Q: What does DFT-PBE give for the (110) surface of Fe2CoNi (space group Pmmm, #47) (4.1 Å film)?
A: The mean NN distance is 2.358 angstrom, the film thickness measured between the outermost atomic centers is 2.198 angstrom and the minimum distance between any two atoms is 2.343 angstrom.

Task: estimate the DFT-PBE result for the (0001) surface of Mo3InTe3 (space group P6_3/m, #176) (9.2 Å film).
Answer: mean NN distance 2.780 angstrom, film thickness measured between the outermost atomic centers 7.130 angstrom and minimum distance between any two atoms 2.432 angstrom

Task: estimate the DFT-PBEsol result for the (100) surface of GaAl2 (space group C2/m, #12) (7.0 Å film).
Answer: mean NN distance 2.822 angstrom, film thickness measured between the outermost atomic centers 4.670 angstrom and minimum distance between any two atoms 2.819 angstrom

Q: What does DFT-PBEsol give for the (11-20) surface of NiPt (space group P-6m2) (5.4 Å film)?
A: The mean NN distance is 2.459 angstrom, the film thickness measured between the outermost atomic centers is 3.979 angstrom and the minimum distance between any two atoms is 2.410 angstrom.

Q: What does DFT-PBEsol give for the (0001) surface of corundum-type Ti2O3 (space group R-3c) (4.6 Å film)?
A: The mean NN distance is 1.870 angstrom, the film thickness measured between the outermost atomic centers is 2.743 angstrom and the minimum distance between any two atoms is 1.835 angstrom.

Q: What does DFT-PBE give for a (10-10) film of GaN (about 11 Å thick, with Sc for the outermost Ga)?
A: The mean NN distance is 1.965 angstrom, the separation of the outermost nuclei along the surface normal is 9.478 angstrom and the substituent–host NN distance in the slab is 2.008 angstrom.

Task: estimate the DFT-PBEsol result for the (11-20) surface of ZnGeN2 (space group R3m) (4.8 Å film).
Answer: mean NN distance 1.824 angstrom, film thickness measured between the outermost atomic centers 3.597 angstrom and minimum distance between any two atoms 1.745 angstrom

Q: What does DFT-PBEsol give for the (110) surface of chalcopyrite CuGaSe2 (space group I-42d) (7.9 Å film)?
A: The mean NN distance is 2.362 angstrom, the film thickness measured between the outermost atomic centers is 6.678 angstrom and the minimum distance between any two atoms is 2.310 angstrom.